Calculated properties

When the aqueous cleavage of the Ge-Ge bond of GeH2(GeH3)-GeH3 (a cluster model of germanium) by OH⁻ (6 further explicit waters, etchant at 1 mol/L, direct path with no adduct) is calculated with ωB97M-V/C-PCM//B3LYP-D4 (remark: this method missed its lab check; ωB97M-V's barriers for Ge and SiGe are far above those from measured etch rates), the free energy of activation ΔG_act (25 °C, max. rise from reactants or any prior minimum) is 109.5 kJ mol⁻¹ and the log10(k_Eyring/s⁻¹) per bond at 25 °C with 1 mol/L etchant is -6.4.
When H3PO4-mediated Sc–O bond scission in the Sc2O3 model cluster ScF2(H2O)-OSc(OH)2(H2O) in water (1 M etchant, 3 more waters treated explicitly, bond from the metal to the incoming group forms first) is calculated with PBE0-D3(BJ)/SMD//B3LYP-D4 (remark: this method missed its lab check; the metal has fewer neighbors than in many solids, so may react far more easily than its film; the metal may hold too few waters; ωB97M-V's barriers on metals are below measured ones; forms with a further bridge, which can be much lower, were left out), the free energy of activation ΔG_act (25 °C, max. rise from reactants or any prior minimum) is 41.4 kJ mol⁻¹ and the log10(k_Eyring/s⁻¹) per bond at 25 °C with 1 mol/L etchant is 5.5.
We ran r2SCAN-D4/SMD//B3LYP-D4 on the aqueous cleavage of the Si-N bond of Si(OSi(OH)3)(OH)2-NHSiH3 (a cluster model of nitride with silica on it) by two HF (associative reaction path, 1 M etchant as a preformed complex, 3 added explicit waters) (remark: this method missed its lab check; ωB97M-V's Si-N barriers are far below those from measured etch rates) and found that its free energy of activation ΔG_act (25 °C, max. rise from reactants or any prior minimum) is 26.1 kJ mol⁻¹ and its common logarithm of the transition-state theory (TST) rate per bond per second with 1 molar pre-associated etchant at 25 °C is 8.2.
We ran ωB97M-V/SMD//B3LYP-D4 on HF-mediated Ga–N bond scission in the GaN model cluster Ga(OH)F(H2O)-NHGa(OH)2(H2O) in water (1 M etchant, 3 more waters treated explicitly, bond from the metal to the incoming group forms first) (remark: this method missed its lab check; the metal has fewer neighbors than in many solids, so may react far more easily than its film; the metal may hold too few waters; ωB97M-V's barriers on metals are below measured ones; forms with a further bridge, which can be much lower, were left out) and found that its free energy of activation ΔG_act (25 °C, max. rise from reactants or any prior minimum) is 62.7 kJ mol⁻¹ and its log10(k_Eyring/s⁻¹) per bond at 25 °C with 1 mol/L etchant is 1.8.